HSE06 hybrid DFT gives YZnSi (I41md, #109) an electronic DOS in a window of about ±0.2 eV centered on the Fermi energy of 0.335 states/eV per atom, a polycrystalline shear modulus in the Voigt-Reuss-Hill approximation of 67.26 GPa, an E_Hill of 161.5 GPa, an elastic stiffness constant C11 of 173.8 GPa, an elastic stiffness constant C12 of 39.78 GPa and an elastic stiffness constant C13 of 44.39 GPa.

HSE06 hybrid DFT gives TiSiO4 (Cmmm, #65) a theoretical E_gap of 2.67 eV.

PET-OMat-S (machine-learned potential) predicts that Al3P2Sb (I-4m2, #119) has a lowest zone-centre optic mode frequency (negative when imaginary) of 79.67 cm-1, a direction-averaged lattice contribution to the thermal conductivity at 300 K of 24.21 W/mK, a 300 K lattice thermal conductivity (LTC) transverse to the c axis of 28.62 W/mK and a Tr(κL)/3 at 300 K with zero isotopic mass variance of 24.47 W/mK.

SevenNet-l3i5 (machine-learned potential) predicts that purple plague (AuAl2) (Fm-3m) (+2.4% biaxial strain in the (001) plane, other dimensions held) has a strain energy of 13.46 meV atom⁻¹ and a half-trace of the in-plane stress tensor (compression negative) of 4.560 GPa.

DFT-LDA gives MgZnSi2O6 (I222) (remark: doubtful: it includes the strain energy of another functional's geometry) an E_f of -2.81 eV atom⁻¹.

DFT-LDA gives BeZn3S4 (P-43m, #215) a directional harmonic mean hole mass ⟨1/mh*⟩⁻¹ of 0.448 m_0, a polycrystalline shear modulus in the Voigt-Reuss-Hill approximation of 42.91 GPa, an E_Hill of 111.1 GPa, an elastic stiffness constant C11 of 126.5 GPa and an elastic stiffness constant C12 of 71.69 GPa.

r2SCAN meta-GGA gives BaAg5 (P6/mmm) a ρλ figure of merit for c-axis transport of 8.677 10⁻¹⁶ Ω m².

Stillinger-Weber (force field) gives Cd5ZnTeS3Se2 (Cm, #8) a volume of 26.2 Å3/atom.

DFT (PBEsol) predicts that KBaYWO6 (F-43m) has a Poisson's ratio (Voigt–Reuss–Hill average) of 0.270, a longitudinal wave velocity of the polycrystalline aggregate of 6.321 km s⁻¹, a transverse wave speed cT in a polycrystalline solid of 3.549 km s⁻¹ and an elastic Debye temperature θD of 484.0 K.

DFT (PBEsol) gives ordered Rb0.5Na0.5MgAs (P4mm, #99) an effective mass of electrons of 0.12 m_0.

HSE06 hybrid DFT predicts that BaCaZnSe3 (Cmcm, #63) has a theoretical E_gap of 2.79 eV.

DFT (PBEsol) gives LaCuAu2 (I4/mmm, #139) an electronic DOS in a window of about ±0.2 eV centered on the Fermi energy of 0.408 states/eV per atom and an avg. Fermi velocity vF of 6.803 10⁵ m/s.

BEEF-vdW predicts that Sr2IrNi2 (Immm, #71) has an electronic DOS in a window of about ±0.2 eV centered on the Fermi energy of 0.716 states/eV per atom.

DFT (PBEsol) gives CaAl2Te4 (I422, #97) (remark: without LO-TO splitting) a top zone-centre optical mode of 341 cm-1.

PET-OMat-S (machine-learned potential) gives MgTaCo2 (P4/mmm, #123) (remark: without LO-TO splitting) a top zone-centre optical mode of 290 cm-1.

r2SCAN meta-GGA predicts that NbVN2 (Pmc21, #26) has an E_f of -1.28 eV atom⁻¹.